DFT results

[PBEsol, harmonic] cubic AuScSi (No. 216), element: Au: DFT-PBEsol per-axis ⟨u²⟩^(1/2) of Au at T = 298 K = 0.080 Å
[PBEsol, harmonic] cubic SnAuLu (No. 216), element: Au: DFT-PBEsol per-axis ⟨u²⟩^(1/2) of Au at T = 298 K = 0.081 Å